Relaxed structures from a DFT study of Co(acac)3 adsorbed on Co/Si-terminated CoSi2(110)

They can include metastable forms and reference structures, such as a clean host or a free molecule. Learned potentials proposed many of the starting structures, and made any amorphous part.

A slab (C15Co41H21O6Si80), relaxed in rev-vdW-DF2 with the first 72 atoms held:
163
Lattice="13.1029 0 0 -4.3676 12.3535 0 0 0 27.5" pbc="T T F"
Co 0 0 6
Co 6.551 0 6
Si 2.184 0.772 6
Si 8.735 0.772 6
Si 0 2.316 6
Si 6.551 2.316 6
Co 2.184 3.088 6
Co 8.735 3.088 6
Si 4.368 3.861 6
Si 10.919 3.861 6
Si 2.184 5.405 6
Si 8.735 5.405 6
Co -2.184 6.177 6
Co 4.368 6.177 6
Si 0 6.949 6
Si 6.551 6.949 6
Si -2.184 8.493 6
Si 4.368 8.493 6
Co 0 9.265 6
Co 6.552 9.265 6
Si 2.184 10.037 6
Si 8.735 10.037 6
Si 0 11.581 6
Si 6.551 11.581 6
Co 3.276 0 7.891
Co 9.827 0 7.891
Si 5.46 0.772 7.891
Si 12.011 0.772 7.891
Si 3.276 2.316 7.891
Si 9.827 2.316 7.891
Co -1.092 3.088 7.891
Co 5.459 3.088 7.891
Si 1.092 3.861 7.891
Si 7.643 3.861 7.891
Si -1.092 5.405 7.891
Si 5.46 5.405 7.891
Co 1.092 6.177 7.891
Co 7.643 6.177 7.891
Si 3.276 6.949 7.891
Si 9.827 6.949 7.891
Si 1.092 8.493 7.891
Si 7.643 8.493 7.891
Co -3.276 9.265 7.891
Co 3.276 9.265 7.891
Si -1.092 10.037 7.891
Si 5.46 10.037 7.891
Si -3.276 11.581 7.891
Si 3.276 11.581 7.891
Co 0 0 9.783
Co 6.551 0 9.783
Si 2.184 0.772 9.783
Si 8.735 0.772 9.783
Si 0 2.316 9.783
Si 6.551 2.316 9.783
Co 2.184 3.088 9.783
Co 8.735 3.088 9.783
Si 4.368 3.861 9.783
Si 10.919 3.861 9.783
Si 2.184 5.405 9.783
Si 8.735 5.405 9.783
Co -2.184 6.177 9.783
Co 4.368 6.177 9.783
Si 0 6.949 9.783
Si 6.551 6.949 9.783
Si -2.184 8.493 9.783
Si 4.368 8.493 9.783
Co 0 9.265 9.783
Co 6.552 9.265 9.783
Si 2.184 10.037 9.783
Si 8.735 10.037 9.783
Si 0 11.581 9.783
Si 6.551 11.581 9.783
Co 5.478 3.119 11.629
Co 12.001 3.054 11.624
Si 1.064 3.853 11.642
Co 7.656 6.164 11.6
Si 1.126 8.498 11.613
Co 3.279 9.289 11.605
Co 5.444 12.346 11.633
Si 12.016 0.733 11.738
Si 5.468 0.797 11.687
Si 3.301 2.341 11.675
Si 9.809 2.31 11.707
Si 7.673 3.844 11.705
Si -1.145 5.36 11.717
Si 5.462 5.438 11.704
Co 1.084 6.177 11.694
Si 9.827 6.899 11.726
Si 3.309 6.98 11.685
Si 7.609 8.457 11.676
Si -1.034 10.029 11.699
Si 5.458 10.027 11.699
Si -3.297 11.601 11.739
Si 3.247 11.605 11.7
Co -3.268 9.264 11.75
Co -1.086 12.343 11.753
Si -2.071 8.429 13.421
Si 8.544 10.049 13.421
Si 2.127 0.912 13.476
Co 2.166 3.185 13.479
Si 4.39 3.899 13.547
Si 2.322 5.416 13.453
Si 8.66 5.392 13.531
Si -0.03 6.807 13.533
Co 0.142 9.118 13.505
Co 6.515 0.034 13.562
Si 8.736 0.755 13.551
Si 6.52 2.343 13.553
Si -0.007 2.35 13.555
Co 8.747 3.078 13.591
Si 10.967 3.769 13.568
Co 4.428 6.279 13.578
Si 6.669 6.872 13.575
Si 4.221 8.586 13.589
Co 6.472 9.183 13.571
Si 2.254 10.101 13.562
Si -0.023 11.416 13.599
Si 6.438 11.57 13.583
Co 10.872 6.111 13.736
Co 8.665 12.265 13.686
O -1.21 11.262 14.951
O -2.512 8.635 15.139
C 2.458 0.168 15.243
O 0.065 8.7 15.443
C 10.519 7.231 15.486
C 0.026 7.269 15.474
C -1.324 6.588 15.614
C -3.369 12.283 15.576
H 0.475 0.874 15.792
H 8.405 7.242 15.917
H 4.256 1.15 15.967
H 2.076 7.124 16.115
H -1.294 5.652 16.179
C 3.202 1.019 16.259
H 2.737 2.016 16.302
Co -1.3 9.739 16.294
H 1.131 5.629 16.358
C 1.091 6.728 16.403
C 9.352 6.94 16.384
H 9.301 5.867 16.616
C -3.706 11.323 16.58
H 7.493 10.381 16.806
H 7.41 12.16 16.83
O -2.899 10.474 17.076
O -0.006 10.755 17.171
C 8.004 11.295 17.152
H 3.162 0.563 17.261
H 9.482 7.511 17.318
H 0.885 7.036 17.442
O -1.455 8.45 17.65
H 2.475 11.286 17.961
H 8.059 11.249 18.249
C 0.531 10.477 18.296
H 5.685 0.09 18.63
C 1.655 11.398 18.687
C -0.831 8.482 18.769
C 0.145 9.416 19.129
H -1.08 6.4 19.22
C -1.217 7.373 19.715
H 2.03 11.184 19.694
H -2.285 7.463 19.962
H 0.64 9.303 20.091
H -0.628 7.399 20.638

A slab (C15Co41H21O6Si80, net moment 2.9 μB), relaxed in rev-vdW-DF2 with the first 72 atoms held:
163
Lattice="13.1029 0 0 -4.3676 12.3535 0 0 0 27.5" pbc="T T F"
Co 0 0 6
Co 6.551 0 6
Si 2.184 0.772 6
Si 8.735 0.772 6
Si 0 2.316 6
Si 6.551 2.316 6
Co 2.184 3.088 6
Co 8.735 3.088 6
Si 4.368 3.861 6
Si 10.919 3.861 6
Si 2.184 5.405 6
Si 8.735 5.405 6
Co -2.184 6.177 6
Co 4.368 6.177 6
Si 0 6.949 6
Si 6.551 6.949 6
Si -2.184 8.493 6
Si 4.368 8.493 6
Co 0 9.265 6
Co 6.552 9.265 6
Si 2.184 10.037 6
Si 8.735 10.037 6
Si 0 11.581 6
Si 6.551 11.581 6
Co 3.276 0 7.891
Co 9.827 0 7.891
Si 5.46 0.772 7.891
Si 12.011 0.772 7.891
Si 3.276 2.316 7.891
Si 9.827 2.316 7.891
Co -1.092 3.088 7.891
Co 5.459 3.088 7.891
Si 1.092 3.861 7.891
Si 7.643 3.861 7.891
Si -1.092 5.405 7.891
Si 5.46 5.405 7.891
Co 1.092 6.177 7.891
Co 7.643 6.177 7.891
Si 3.276 6.949 7.891
Si 9.827 6.949 7.891
Si 1.092 8.493 7.891
Si 7.643 8.493 7.891
Co -3.276 9.265 7.891
Co 3.276 9.265 7.891
Si -1.092 10.037 7.891
Si 5.46 10.037 7.891
Si -3.276 11.581 7.891
Si 3.276 11.581 7.891
Co 0 0 9.783
Co 6.551 0 9.783
Si 2.184 0.772 9.783
Si 8.735 0.772 9.783
Si 0 2.316 9.783
Si 6.551 2.316 9.783
Co 2.184 3.088 9.783
Co 8.735 3.088 9.783
Si 4.368 3.861 9.783
Si 10.919 3.861 9.783
Si 2.184 5.405 9.783
Si 8.735 5.405 9.783
Co -2.184 6.177 9.783
Co 4.368 6.177 9.783
Si 0 6.949 9.783
Si 6.551 6.949 9.783
Si -2.184 8.493 9.783
Si 4.368 8.493 9.783
Co 0 9.265 9.783
Co 6.552 9.265 9.783
Si 2.184 10.037 9.783
Si 8.735 10.037 9.783
Si 0 11.581 9.783
Si 6.551 11.581 9.783
Co 3.313 0.012 11.626
Si 12.022 0.805 11.64
Si 9.824 2.234 11.574
Co 5.401 3.086 11.593
Si 7.554 3.776 11.619
Si -1.063 5.429 11.645
Co 1.107 6.194 11.634
Co 3.267 9.287 11.645
Co 5.481 12.325 11.608
Si 5.489 0.783 11.698
Si 3.235 2.337 11.717
Co 11.958 3.154 11.708
Si 1.096 3.866 11.703
Si 5.452 5.396 11.686
Si 3.288 6.969 11.673
Si 1.09 8.534 11.665
Si -1.08 10.05 11.688
Si 5.485 10.015 11.714
Si -3.225 11.596 11.651
Si 3.298 11.605 11.688
Si 9.893 6.884 11.771
Si 7.625 8.476 11.787
Co 9.839 9.223 11.751
Co 7.712 6.109 11.876
Co 0.048 0.127 13.448
Co 8.56 2.688 13.408
Si 8.802 4.967 13.447
Si 8.709 10.221 13.439
Si 2.256 0.79 13.529
Si 0.009 2.363 13.526
Si 2.161 5.438 13.54
Co 4.338 6.184 13.517
Si 0.061 7.047 13.483
Si 4.353 8.489 13.511
Co 0.011 9.319 13.544
Si 2.194 10.148 13.545
Si 6.627 11.636 13.525
Co 6.701 0.152 13.574
Si 6.301 2.421 13.619
Co 2.17 3.122 13.599
Si 4.374 3.875 13.558
Co -1.937 6.04 13.618
Si 6.522 6.941 13.616
Si -2.199 8.329 13.637
Si 0.08 11.648 13.553
Si 10.75 3.345 13.66
Co 6.499 9.317 13.676
Si 8.968 0.477 13.751
O 9.589 5.417 14.962
O 9.796 8.324 15.033
H -0.228 4.695 15.232
O 7.218 7.076 15.233
C 9.091 9.578 15.219
C 10.707 4.378 15.323
C -1.169 5.227 15.423
C 7.621 9.458 15.541
C 6.734 8.375 15.562
H -2.237 10.654 15.81
H 7.254 10.338 16.079
H 4.775 7.678 16.159
C -3.253 10.465 16.19
H -3.755 11.439 16.302
H 9.326 3.087 16.382
Co 9.073 6.759 16.436
C 10.306 3.562 16.535
H 1.085 6.128 16.543
C -1.093 6.211 16.477
H 0.375 7.765 16.534
C 5.57 8.35 16.518
H 5.146 9.356 16.649
H 11.062 2.77 16.66
C 0.249 6.735 16.914
O -2.107 6.692 17.059
H -3.191 9.97 17.172
O 8.057 5.309 17.289
H 10.273 4.174 17.447
H 5.914 7.97 17.494
H 5.814 4.007 17.871
O 8.658 7.994 17.897
H 0.269 6.787 18.012
C 7.363 5.393 18.359
H 7.187 3.287 18.72
C 6.537 4.174 18.685
C 7.976 7.735 18.949
C 7.328 6.515 19.209
H 7.383 9.731 19.45
H 5.998 4.271 19.635
C 7.865 8.869 19.938
H 6.746 6.438 20.126
H 8.874 9.193 20.235
H 7.293 8.595 20.831

A slab (C15Co41H21O6Si80), relaxed in rev-vdW-DF2 with the first 72 atoms held:
163
Lattice="13.1029 0 0 -4.3676 12.3535 0 0 0 27.5" pbc="T T F"
Co 0 0 6
Co 6.551 0 6
Si 2.184 0.772 6
Si 8.735 0.772 6
Si 0 2.316 6
Si 6.551 2.316 6
Co 2.184 3.088 6
Co 8.735 3.088 6
Si 4.368 3.861 6
Si 10.919 3.861 6
Si 2.184 5.405 6
Si 8.735 5.405 6
Co -2.184 6.177 6
Co 4.368 6.177 6
Si 0 6.949 6
Si 6.551 6.949 6
Si -2.184 8.493 6
Si 4.368 8.493 6
Co 0 9.265 6
Co 6.552 9.265 6
Si 2.184 10.037 6
Si 8.735 10.037 6
Si 0 11.581 6
Si 6.551 11.581 6
Co 3.276 0 7.891
Co 9.827 0 7.891
Si 5.46 0.772 7.891
Si 12.011 0.772 7.891
Si 3.276 2.316 7.891
Si 9.827 2.316 7.891
Co -1.092 3.088 7.891
Co 5.459 3.088 7.891
Si 1.092 3.861 7.891
Si 7.643 3.861 7.891
Si -1.092 5.405 7.891
Si 5.46 5.405 7.891
Co 1.092 6.177 7.891
Co 7.643 6.177 7.891
Si 3.276 6.949 7.891
Si 9.827 6.949 7.891
Si 1.092 8.493 7.891
Si 7.643 8.493 7.891
Co -3.276 9.265 7.891
Co 3.276 9.265 7.891
Si -1.092 10.037 7.891
Si 5.46 10.037 7.891
Si -3.276 11.581 7.891
Si 3.276 11.581 7.891
Co 0 0 9.783
Co 6.551 0 9.783
Si 2.184 0.772 9.783
Si 8.735 0.772 9.783
Si 0 2.316 9.783
Si 6.551 2.316 9.783
Co 2.184 3.088 9.783
Co 8.735 3.088 9.783
Si 4.368 3.861 9.783
Si 10.919 3.861 9.783
Si 2.184 5.405 9.783
Si 8.735 5.405 9.783
Co -2.184 6.177 9.783
Co 4.368 6.177 9.783
Si 0 6.949 9.783
Si 6.551 6.949 9.783
Si -2.184 8.493 9.783
Si 4.368 8.493 9.783
Co 0 9.265 9.783
Co 6.552 9.265 9.783
Si 2.184 10.037 9.783
Si 8.735 10.037 9.783
Si 0 11.581 9.783
Si 6.551 11.581 9.783
Co 5.437 3.093 11.613
Si 5.501 5.407 11.646
Co 7.664 6.168 11.589
Si 9.826 6.967 11.645
Co 3.247 9.304 11.608
Co 9.816 9.27 11.611
Co -1.134 12.35 11.604
Si 12.037 0.724 11.742
Si 5.421 0.779 11.687
Si 3.259 2.334 11.703
Si 9.826 2.305 11.681
Si 7.627 3.849 11.671
Si 1.141 3.87 11.713
Si -1.064 5.408 11.684
Si 3.318 7.02 11.665
Si 1.068 8.511 11.727
Si 7.644 8.472 11.671
Si -1.111 10.036 11.695
Si 5.432 9.977 11.66
Si 3.227 11.59 11.693
Co 5.486 12.319 11.736
Co -1.038 3.046 11.779
Co 1.131 6.176 11.791
Si -3.323 11.574 11.763
Si 8.569 0.813 13.398
Si 10.776 3.937 13.431
Si 6.626 11.333 13.413
Si 2.229 0.764 13.528
Si 0.123 2.198 13.531
Co 8.662 3.072 13.529
Si 4.503 3.985 13.548
Si 2.5 5.483 13.471
Co 10.856 6.197 13.465
Co 4.623 6.389 13.477
Co 6.464 0.016 13.562
Si 6.439 2.361 13.588
Co 2.224 3.111 13.608
Si 8.711 5.388 13.566
Si -0.075 6.942 13.634
Si -2.221 8.521 13.591
Si 4.205 8.647 13.597
Co 6.469 9.077 13.556
Co -0.04 9.324 13.552
Si 8.755 9.852 13.598
Si 2.167 10.038 13.565
Si -0.11 11.655 13.589
Si 6.839 6.809 13.661
Co 8.684 12.239 13.781
O -0.426 2.293 15.222
H 10.135 1.357 15.271
O 1.625 3.993 15.294
C 1.906 5.401 15.327
C 12.252 0.922 15.412
C 0.683 6.281 15.516
H 0.98 7.292 15.841
C 0.149 0.018 15.897
C 10.847 0.852 15.939
H 3.436 6.77 16.002
H 6.162 12.16 16.082
H 8.543 11.385 16.221
H 3.825 5.051 16.292
C 3.017 5.796 16.307
H -2.148 10.757 16.346
C 1.422 0.412 16.424
C -0.394 5.803 16.367
H -1.301 7.779 16.413
O 1.798 1.616 16.622
H 10.667 6.408 16.614
Co 0.626 3.125 16.651
O -0.566 4.613 16.756
H -0.958 12.04 16.758
H 10.811 1.375 16.907
C -1.429 6.782 16.853
C -1.994 11.699 16.889
H 2.636 5.881 17.333
O -0.468 2.218 17.915
O 1.763 3.843 17.962
H -1.35 6.848 17.951
H -2.161 11.528 17.967
C -0.15 1.991 19.133
C 1.864 3.405 19.159
H 11.902 0.139 19.366
H 3.971 3.598 19.448
C 0.99 2.497 19.77
C 11.987 1.109 19.881
H 10.988 1.568 19.872
C 3.043 3.956 19.921
H 3.051 5.053 19.858
H 1.176 2.215 20.805
H 12.301 0.942 20.919
H 3.031 3.649 20.973
